Crystal  Case  Functional  Remark  Desorption energy of the etch product [eV]
α-AlF3(01-12) with an added AlF3 monomer  reaction Al(CH3COO)3* → Al(CH3COO)3(g) at the added Al atom (originally bonded to 5 F), surface area of 1.92 nm² per cell  RPBE//r2SCAN+rVV10  not checked against measurements; a state is an ion pair, not a neutral adsorbed molecule; a state may be metastable  1.77
(110) surface of CuCl  reaction CuI* → Cu vacancy + CuI(g) at a top Cu atom (originally bonded to 3 Cl), surface area of 1.60 nm² per cell  rev-vdW-DF2//r2SCAN+rVV10  not checked against measurements; the whole slab distorted, so it may not be the real surface  2.68
fluorinated monoclinic HfO2(-111) surface at a F coverage of 18.3 nm⁻²  reaction Hf* + 4 F* → Hf vacancy + HfF4(g) at a top Hf atom (originally bonded to 6 F; already out on the surface, 6.3 Å from its lattice site), on a reconstructed surface, cell area 1.31 nm²  r2SCAN+rVV10  not checked against measurements; the surface has many rebuilt forms, and lower ones may exist; the surface is metastable, as it has a lower form  2.60